Compound & Symmetry & Method & Result \\
\hline
silver gold telluride (Ag₅Au₂Te₄) & C2/m & r²SCAN+rVV10 & electron occupation of the 4d subshell per silver atom 9.9; occupied Ag 4d band center relative to the Fermi level -4.24 eV; electron occupation of the 5d subshell per gold atom 9.7; occupied Au 5d band center relative to the Fermi level -4.45 eV; electron occupation of the 5s subshell per tellurium atom 1.9; occupied Te 5s band center relative to the Fermi level -11.35 eV \\
La21Fe8C12Bi7 & Fm-3m & r2SCAN meta-GGA & electron occupation of the 5d subshell per lanthanum atom 2.1; occupied La 5d band center relative to the Fermi level -2.24 eV; electron occupation of the 4f subshell per lanthanum atom 0.2; occupied La 4f band center relative to the Fermi level -1.83 eV; electron occupation of the 3d subshell per iron atom 6.6; occupied Fe 3d band center relative to the Fermi level -2.68 eV \\
Y₄Co₄In intermetallic & C2/m & r2SCAN meta-GGA & electron occupation of the 4d subshell per yttrium atom 2.1; occupied Y 4d band center relative to the Fermi level -1.85 eV; electron occupation of the 3d subshell per cobalt atom 7.9; occupied Co 3d band center relative to the Fermi level -1.98 eV; electron occupation of the 5s subshell per indium atom 1.2; occupied In 5s band center relative to the Fermi level -6.16 eV \\
YTaFe4 & F-43m & r2SCAN meta-GGA & electron occupation of the 4d subshell per yttrium atom 2.5; occupied Y 4d band center relative to the Fermi level -2.49 eV; electron occupation of the 5d subshell per tantalum atom 3.9; occupied Ta 5d band center relative to the Fermi level -2.33 eV; electron occupation of the 3d subshell per iron atom 6.7; occupied Fe 3d band center relative to the Fermi level -2.53 eV \\
CoCr₃P₆Te₂O₂₄ & P1 & r²SCAN+U & electron occupation of the 5s subshell per tellurium atom 1.7; DOS-weighted average of E − E_VBM over occupied Te 5s states -10.30 eV; electron occupation of the 5p subshell per tellurium atom 2.0; DOS-weighted average of E − E_VBM over occupied Te 5p states -5.03 eV; electron occupation of the 2p subshell per oxygen atom 5.0; DOS-weighted average of E − E_VBM over occupied O 2p states -3.93 eV \\
ordered RhSn₀.₅Ge₀.₅ & P2₁/c & r2SCAN meta-GGA & electron occupation of the 4s subshell per germanium atom 1.4; occupied Ge 4s band center relative to the Fermi level -9.11 eV; electron occupation of the 4p subshell per germanium atom 2.6; occupied Ge 4p band center relative to the Fermi level -3.76 eV \\
Ba₈RhIn₂ intermetallic & C2/m & r2SCAN meta-GGA & electron occupation of the 5p subshell per indium atom 3.6; occupied In 5p band center relative to the Fermi level -0.76 eV \\
yttrium copper nitride (Y₆Cu₂N) & P2₁/c & r2SCAN meta-GGA & electron occupation of the 4d subshell per yttrium atom 2.0; occupied Y 4d band center relative to the Fermi level -1.42 eV; electron occupation of the 3d subshell per copper atom 9.6; occupied Cu 3d band center relative to the Fermi level -3.17 eV; electron occupation of the 2p subshell per nitrogen atom 4.2; occupied N 2p band center relative to the Fermi level -3.72 eV \\